Calculated properties

According to DD-r2SCAN, a complex of a fluorine interstitial and an oxygen-for-carbon substitution in 4H-SiC (in its lowest form at each charge) (remark: not checked against measurements) has a lowest principal elastic dipole moment at charge 0 (positive sign: defect expands the lattice) of 6.9 eV, a middle principal value of the elastic dipole tensor P$_{ij}$ at q = 0 (positive = expands the crystal) of 16.4 eV and a maximum eigenvalue of the elastic dipole tensor P$_{ij}$ for q = 0 (positive = expansive) of 24.9 eV.